Computed values

formula	space group	system	method	remark	result
monoclinic HfO2	P21/c	Sc on Hf's site next to a vacancy of O, on the O site with 4 Hf neighbours at a mean 2.20 Å, net spin 1 μB at charge 0 and 0 μB at charge -1, in a metastable form at charge 0	DFT (r2SCAN)	the host also self-traps holes; such energies were too low in their lab check	photon energy of vertical emission on hole capture at charge -1, if radiative 2.32 eV; vertical optical transition energy for hole ionization at q = 0 4.17 eV
beta-Ga2O3	-	N_O-H_i pair, oxygen site having 3 gallium neighbours, mean distance 1.87 Å, excess of spin-up over spin-down worth 1 μB at charge +1 and 0 μB at charge 0, charge 0 relaxed to a metastable form	DD-r2SCAN	one charge is never the lowest (negative U); such values missed their lab check	classical (Franck-Condon) emission energy for radiative electron capture at charge +1 0.89 eV; vertical defect-to-conduction-band transition energy, initial charge 0 3.21 eV
4H-SiC	-	Sc_Si-Va_Si pair, on a hexagonal Si lattice site and a quasi-cubic Si lattice site, respectively, total spin moment 3 μB in the -2 charge state and 2 μB in the -3 charge state	DD-r2SCAN	the same atoms are lower as another defect; the spin is unsure; the pair isn't bound at some charges; such values missed their lab check	classical (Franck-Condon) emission energy for radiative electron capture at charge -2 0.28 eV; vertical defect-to-conduction-band transition energy, initial charge -3 1.06 eV; photon energy of vertical emission on hole capture at charge -3, if radiative 2.44 eV; vertical optical transition energy for hole ionization at q = -2 3.22 eV
hexagonal La2O3	-	point defect Sb_La, spin magnetic moments of 1 and 0 μB in charge states +1 and 0, respectively	HISS	one charge is never the lowest (negative U); such values missed their lab check	classical (Franck-Condon) emission energy for radiative electron capture at charge +1 2.13 eV; vertical defect-to-conduction-band transition energy, initial charge 0 4.77 eV
theta-Al2O3	C2/m, No. 12	point defect H_i, spin magnetic moments of 1 and 0 μB in charge states 0 and -1, respectively	DD-r2SCAN	one charge is never the lowest (negative U); such values missed their lab check	classical (Franck-Condon) emission energy for radiative electron capture at charge 0 1.24 eV; vertical defect-to-conduction-band transition energy, initial charge -1 6.56 eV; photon energy of vertical emission on hole capture at charge -1, if radiative 2.09 eV; vertical optical transition energy for hole ionization at q = 0 7.41 eV